Simulation summary

When the recoil ejection of In from the surface of bare In0.5Ga0.5As(110) (kick along the outward normal to the In atom, which has 3 In-As bonds to the surface and lies 0.71 Å below the highest atom, 1.46 nm² cell at 0 K, one trajectory after a recoil of 6.059 eV) is calculated with r²SCAN molecular dynamics, the In rise (t = 16.68 fs) is 0.52 Å, the In rise (t = 35.16 fs) is 1.06 Å, the In rise (t = 52.34 fs) is 1.50 Å, the In rise (t = 74.9 fs) is 2.04 Å, the In rise (t = 98.77 fs) is 2.57 Å and the In rise (t = 119.97 fs) is 3.02 Å.